First-principles data

compound, symmetry, system, experimental value, method, result
VGa2PO8, "P-4, no. 81", 2 + 2 superlattice, -, MS0, onset of strong absorption (10 per μm) 4.326 eV; reflectance at 589 nm 6.785 %; refractive index at 589 nm 1.704; extinction coefficient at 589 nm 0.000; refractive index at 193 nm 1.638; extinction coefficient at 193 nm 0.643
CdO, Fm-3m, -, "refractive index = 2.49 (monteponite (halite type), at 589 nm)", mBEEF, onset of strong absorption (10 per μm) 2.337 eV; reflectance at 589 nm 19.44 %; refractive index at 589 nm 2.508; extinction coefficient at 589 nm 0.382; refractive index at 193 nm 2.011; extinction coefficient at 193 nm 0.700
KInO2, P63/mmc, -, -, mBJ, onset of strong absorption (10 per μm) 5.132 eV; reflectance at 589 nm 7.267 %; refractive index at 589 nm 1.738; extinction coefficient at 589 nm 0.000; refractive index at 193 nm 1.906; extinction coefficient at 193 nm 0.356
cubic STO, -, -, "refractive index = 2.49 (average index, visible)", r2SCAN, onset of strong absorption (10 per μm) 3.065 eV; refractive index at 589 nm 2.543; extinction coefficient at 589 nm 0.000; refractive index at 193 nm 1.637
Zn2YLaAs2O2, "P2_1/m, no. 11", 2 + 2 superlattice, -, PBEsol, onset of strong absorption (10 per μm) 2.117 eV; reflectance at 589 nm 39.85 %; refractive index at 589 nm 4.378; extinction coefficient at 589 nm 0.440; refractive index at 193 nm 1.361; extinction coefficient at 193 nm 1.946
AuCuRb2C4, "P4/mmm, no. 123", 2 + 2 superlattice, -, HSE06, onset of strong absorption (10 per μm) 3.272 eV; reflectance at 589 nm 11.31 %; refractive index at 589 nm 2.014; extinction coefficient at 589 nm 0.000; refractive index at 193 nm 1.252; extinction coefficient at 193 nm 0.671
ordered CuAl0.5Ga0.5S2, "P222_1, no. 17", 2 + 2 superlattice, -, r²SCANh, onset of strong absorption (10 per μm) 3.279 eV; reflectance at 589 nm 20.47 %; refractive index at 589 nm 2.652; extinction coefficient at 589 nm 0.000; refractive index at 193 nm 2.690; extinction coefficient at 193 nm 1.010
ordered Zn0.5Cd0.5CN2, "R-3m, no. 166", 2 + 2 superlattice, -, BEEF-vdW, onset of strong absorption (10 per μm) 3.753 eV; reflectance at 589 nm 15.80 %; refractive index at 589 nm 2.320; extinction coefficient at 589 nm 0.000; refractive index at 193 nm 2.052; extinction coefficient at 193 nm 1.051
ordered SrMg0.5Zn0.5PF, "P2_1/m, no. 11", 2 + 2 superlattice, -, r2SCAN, onset of strong absorption (10 per μm) 3.165 eV; reflectance at 589 nm 21.96 %; refractive index at 589 nm 2.764; extinction coefficient at 589 nm 0.002; refractive index at 193 nm 1.077; extinction coefficient at 193 nm 2.112
ordered Mg0.75Zn0.25S, "P-43m, no. 215", -, -, mBJ, onset of strong absorption (10 per μm) 5.274 eV; reflectance at 589 nm 10.90 %; refractive index at 589 nm 1.986; extinction coefficient at 589 nm 0.000; refractive index at 193 nm 2.884; extinction coefficient at 193 nm 0.729
Hg2CuBS4, "I-4, no. 82", -, -, HSE06, onset of strong absorption (10 per μm) 2.320 eV; reflectance at 589 nm 27.94 %; refractive index at 589 nm 3.199; extinction coefficient at 589 nm 0.356; refractive index at 193 nm 2.363; extinction coefficient at 193 nm 1.542
SnTiO4, "Pca2_1, no. 29", 2 + 2 superlattice, -, HSE06, onset of strong absorption (10 per μm) 4.679 eV; reflectance at 589 nm 14.22 %; refractive index at 589 nm 2.211; extinction coefficient at 589 nm 0.000; refractive index at 193 nm 2.013; extinction coefficient at 193 nm 1.139
GaAlS2Te, "Imm2, no. 44", 1 + 1 superlattice, -, PBEsol, onset of strong absorption (10 per μm) 2.620 eV; reflectance at 589 nm 27.05 %; refractive index at 589 nm 3.167; extinction coefficient at 589 nm 0.044; refractive index at 193 nm 2.040; extinction coefficient at 193 nm 1.985
AuLaO3, "Ama2, no. 40", -, -, PBEsol, onset of strong absorption (10 per μm) 2.584 eV; reflectance at 589 nm 23.65 %; refractive index at 589 nm 2.893; extinction coefficient at 589 nm 0.043; refractive index at 193 nm 2.141; extinction coefficient at 193 nm 1.132
germanium diselenide (GeSe2), "I-42d, no. 122", -, "GeSe2 (phase not stated): refractive index = 2.65 (at 589 nm, least principal value)", GW (G0W0@r²SCAN), onset of strong absorption (10 per μm) 3.356 eV; reflectance at 589 nm 21.37 %; refractive index at 589 nm 2.720; extinction coefficient at 589 nm 0.000; refractive index at 193 nm 2.130; extinction coefficient at 193 nm 2.092
SnSe2, I-42d, -, "SnSe2 (P-3m1): refractive index = 3.26 (at 589 nm, middle principal value)", evGW@r²SCAN, onset of strong absorption (10 per μm) 3.275 eV; reflectance at 589 nm 20.11 %; refractive index at 589 nm 2.626; extinction coefficient at 589 nm 0.000; refractive index at 193 nm 2.009; extinction coefficient at 193 nm 1.937
Cu2GeTeSe2, "Cmc2_1, no. 36", -, -, N12, onset of strong absorption (10 per μm) 1.033 eV; reflectance at 589 nm 36.53 %; refractive index at 589 nm 3.330; extinction coefficient at 589 nm 1.496; refractive index at 193 nm 2.006; extinction coefficient at 193 nm 1.956
Tl2Ag2SeS, P21/m, 2 + 2 superlattice, -, HSE06, onset of strong absorption (10 per μm) 1.899 eV; reflectance at 589 nm 32.82 %; refractive index at 589 nm 3.544; extinction coefficient at 589 nm 0.674; refractive index at 193 nm 1.922; extinction coefficient at 193 nm 1.843
CdMgC3, "P2/m, no. 10", 1 + 1 superlattice, -, PBEsol, onset of strong absorption (10 per μm) 1.670 eV; reflectance at 589 nm 36.73 %; refractive index at 589 nm 3.650; extinction coefficient at 589 nm 1.205; refractive index at 193 nm 1.797; extinction coefficient at 193 nm 1.536
cubic calcium titanium oxide, "Pm-3m, no. 221", -, CaTiO3 (Pnma): refractive index = 2.35 (average index), revTPSS, onset of strong absorption (10 per μm) 2.818 eV; reflectance at 589 nm 21.46 %; refractive index at 589 nm 2.726; extinction coefficient at 589 nm 0.000; refractive index at 193 nm 2.092; extinction coefficient at 193 nm 1.155
monoclinic copper germanium sulfide, "Cc, no. 9", -, -, PBEsol, onset of strong absorption (10 per μm) 1.023 eV; reflectance at 589 nm 31.10 %; refractive index at 589 nm 3.095; extinction coefficient at 589 nm 1.096; refractive index at 193 nm 2.210; extinction coefficient at 193 nm 1.721
montroydite (mercury(II) oxide), "Pnma, no. 62", -, "refractive index = 2.5 (montroydite, orthorhombic, at 589 nm, single value)", rev-vdW-DF2, onset of strong absorption (10 per μm) 2.461 eV; reflectance at 589 nm 23.84 %; refractive index at 589 nm 2.882; extinction coefficient at 589 nm 0.260; refractive index at 193 nm 2.062; extinction coefficient at 193 nm 1.205
AgCuCdSnSe2S2, C2, 1 + 1 superlattice, -, HSE06, onset of strong absorption (10 per μm) 1.847 eV; reflectance at 589 nm 31.41 %; refractive index at 589 nm 3.214; extinction coefficient at 589 nm 0.993; refractive index at 193 nm 2.597; extinction coefficient at 193 nm 1.602
KNaTe, P4/nmm, -, -, HSE06, onset of strong absorption (10 per μm) 3.917 eV; reflectance at 589 nm 13.09 %; refractive index at 589 nm 2.134; extinction coefficient at 589 nm 0.000; refractive index at 193 nm 1.633; extinction coefficient at 193 nm 1.701